Calculated properties

Compound & Symmetry & Case & Theory & Remark & Result \\
\hline
tetragonal Cu2PtFe(110) & P4mm, no. 99 & 9.5 Å thick layer & EAM (force field) & - & specific surface energy 2.08 J m⁻² \\
tetragonal NiCr4InSe8 & I-4m2, no. 119 & - & PBEsol+DMFT & - & largest long-lived d-shell local moment in the paramagnetic state 3.215 μB; largest instantaneous d-shell magnetic moment 3.443 μB \\
trigonal HgCdBeS3(11-20) & P3m1, no. 156 & 3.9 Å thick layer & HSE06 & - & calculated Eg (direct) 3.261 eV \\
hexagonal Ni5Ge3 & P6_3/mcm, no. 193 & Si_Ge, 1 out of 12 & PBEsol & - & ΔE_sub -0.75 eV \\
hexagonal pentatitanium trisilicide (Ti5Si3) & P6_3/mcm, no. 193 & Li_Ti (15-fold site), 1 out of 20 & r2SCAN+rVV10 & - & ΔE_sub 1.77 eV \\
Y2ScAlN4 & I-4 & - & PBEsol & - & low-frequency dielectric constant 12.3 \\
orthorhombic Ni4PdCo3 & Pmm2, no. 25 & Mn_Co (next to 6 Co, 2 Ni and 4 Pd), 1 out of 12 & PBEsol & - & DOS near EF (about ±0.4 eV) 1.229 states/eV per atom; electron spin polarization in an energy window around EF -58.13 %; total magnetization of the cell 33.1 μB; highest spin moment of any atom 3.088 μB \\
PdMgF4 & - & (010)-cut slab, film thickness ca. 13 Å, Miller indices {110} in the underlying tetragonal lattice, Cl substitution at the outermost F positions & HSE06 & - & vacuum work function 7.30 eV \\
orthorhombic Zn6AgPt5(010) & Cmmm, no. 65 & 18.0 Å thick layer & WC & doubtful: it includes the strain energy of another functional's geometry & specific surface energy 2.03 J m⁻² \\
monoclinic AuScBaS3(010) & P2_1/m, no. 11 & 9.8 Å thick layer & PBEsol & - & CBM depth below vacuum 3.92 eV \\
filled beta-Mn-type Pt2Mo3N & - & W_Mo, 1 out of 12 & HSE06 & - & calculated electronic gap between occupied and empty levels 0.000 eV \\
hexagonal CuKTe & P-6m2, no. 187 & V_K^×, calculated in a cell of 24 atoms & r2SCAN & - & avg. 1NN radial relaxation around the defect (+ outward, − inward) -0.004 Å; maximum displacement of a host atom from its unrelaxed position 0.056 Å \\